First-principles data

We ran RPBE//r2SCAN+rVV10 on the reaction S(surface) + 1/2 Cl2(g) → Cl(surface) + 1/2 S2(g) on monolayer MoS2 with Cl_S substitutions at a density of 11.5 nm⁻² (simulation cell with a 1.40 nm² cross-section parallel to the surface) (remark: not checked against measurements) and found that its average ΔE of reaction over the coverage range from zero to the present coverage is 1.05 eV.
We ran PBE0-D3(BJ) on the gas-phase reaction W(OiPr)5 → WH(OiPr)4 + Me2CO (remark: not checked against measurements) and found that its ΔH_rxn at 298 K is 165.6 kJ mol⁻¹ and its entropy of reaction, ΔS_rxn (T = 298 K, P = 1 bar) is 194 J/(mol K).
When an O atom (bonded to 4 In; to 3 In without the defect; 3.67 Å from the defect) at interstitial H (charge -1; as a hydroxyl; nearest metals In at 2.4 Å, In at 2.5 Å, In at 2.6 Å, In at 2.7 Å and In at 2.9 Å) in amorphous In-Ga-Zn oxide (In:Ga:Zn = 10:1:1) is calculated with LAK on r2SCAN geometries (remark: such values missed their lab check; a learned potential made the glass; the structure isn't a minimum in HSE06; it may ionize in a larger cell; metals trap two of the electrons, and in HSE06 such forms are almost never as stable as charge +1; includes a lasting rearrangement of the glass), the ¹⁷O quadrupole coupling constant (C_Q) is -1.92 MHz.
We ran ωB97X-D3(BJ) on an intermediate of the gas-phase ligand exchange Ir(acac)(CO)2 + BCl3 → IrCl(CO)2 + BCl2OC(CH3)(CHC(CH3)(O)) (singlet, with both the old and the new bonds; acac: acetylacetonate) and found that its B–O distance (bond formed in the reaction) is 1.43 angstrom and its Mayer bond index of the B-O bond that the reaction creates is 1.03.
We ran transition-state theory on r2SCAN+rVV10 on Mo(CO)6 adsorbed on a full inhibitor layer of benzotriazole (bound by benzotriazole → C6H5N3*; 2.0 per nm²) on bare Mo(110) (1.54 nm² cell, gas at 10 Pa) (remark: not checked against measurements; with estimated vibrations) and found that its log10 θeq of the intact molecule at 250 °C, neglecting reactions is -7.3.
We ran PBEsol ΔSCF on r2SCAN+rVV10 geometries on a surface O atom (bonded to 2 Si, and to Zr of the adsorbate; 1.3 Å below the adsorbate-free surface's top heavy atom) beside intact adsorbed ZrBr4 on hydroxylated α-cristobalite SiO2(101) (single silanols, 4.9 OH/nm²) (adsorption density 0.61 nm⁻²) (remark: its lab check passed, but had no case like this) and found that its O 1s XPS binding energy referred to the vacuum level of the surface before adsorption and calibrated to a single measured peak is 538.76 eV and its O 1s binding energy shift relative to the substrate peak is 0.82 eV.
When Pd migration by the interstitial mechanism in wurtzite GaN in P63mc (path: the lowest for long-range travel within one plane, charge 0) is calculated with DFT-PBEsol (remark: not checked against measurements), the lowest principal component of the activation elastic dipole tensor, transition state minus the orientation average of the ground state (positive if the crystal expands) is -3.7 eV, the ΔP2 (ΔP1 ≤ ΔP2 ≤ ΔP3), principal values of the saddle-point elastic dipole minus the orientation-averaged ground-state dipole, positive = expansive is -1.4 eV and the ΔP_max, largest principal elastic dipole of the transition state after subtracting the orientation-averaged ground-state dipole (positive for dilatation of the crystal) is 3.7 eV.
When the reaction GeH3* → GeH2* + H* (decomposition of an adsorbed fragment; the group's H moves to a surface Si atom that is three or more bonds from its site, and its Ge atom bonds to a surface Si atom that is two bonds from its site) at the two atoms of one dimer (Si-GeH3 and Si-H) on otherwise uncovered silicon (001) surface with 2×1 periodicity (cell cross-section 2.36 nm² parallel to the surface) is calculated with transition-state theory on HSE06-D3(BJ)//r2SCAN+rVV10 (remark: r2SCAN+rVV10 missed its lab check on barriers; a lower path may exist; its electronic state is in doubt; the path was followed in a higher electronic state), the log10 k (k in s⁻¹) at 400 °C is 6.8, the log10 k (k in s⁻¹) at 600 °C is 8.2, the log10 k (k in s⁻¹) at 800 °C is 9.1 and the log10 k (k in s⁻¹) at 1000 °C is 9.7.
We ran LAK on r2SCAN geometries on a Zn atom (bonded to 4 O at 1.93 to 2.05 Å) in low-density amorphous InGaZnO4 (4.75 g/cm³) (melt-quench model no. 1, without defects) (remark: such values missed their lab check; a learned potential made the glass) and found that its QCC C_Q for Zn-67 is -16.1 MHz.
We ran RPBE on rescaled r2SCAN geometries on a substrate-free layer, 1.17 nm thick, parallel to the (10-10) plane of elemental ruthenium (Ru) in P6_3/mmc, #194 (10-layer slab, Ru-terminated on both sides with an as-cut outer interlayer spacing of 0.78 Å, ordered N adlayer on the top surface at 8.7 atoms/nm²) (remark: functionals differ widely on its moments) and found that its maximum magnetic moment per atomic site is 0.27 μ_B, its lowest site magnetic moment (largest moment taken as positive) is 0.00 μ_B and its summed site magnetic moments Σm_i per 11-atom cell is 0.37 μ_B.
We ran PBEsol on r2SCAN+rVV10 geometries on a freestanding HfO2 membrane with (101) faces and 8 cation layers, derived from the polar oIII polymorph (Pca2_1) (polar axis [001], substitutions of 2 Cl for one O, 1 per side per 36 Å², surfaces named by the polarization before relaxation) (remark: not checked against measurements; the film left that phase as it relaxed, and what it became depends on the search) and found that its surface excess energy per unit area, averaged over the top and bottom surfaces and referenced to the crystal and free HCl and H2O at 0 K is 0.615 J m⁻², its energy above the monoclinic bulk (space group P21/c), with HCl and H2O referenced to the free molecules at 0 K is 234.7 meV per cation, its surface reaction energy for HCl on the bare film, per O swapped for 2 Cl with H2O eliminated (negative if downhill) is -3.077 eV and its vacuum level offset ΔE_vac (positive polar face minus negative polar face) is -0.01 eV.
When the gas-phase dissociation GeBrI⁺ → GeBr + I⁺ is calculated with ωB97M-V//ωB97X-D3(BJ) (remark: not checked against measurements), the ΔE of dissociation at 0 K is 3.67 eV.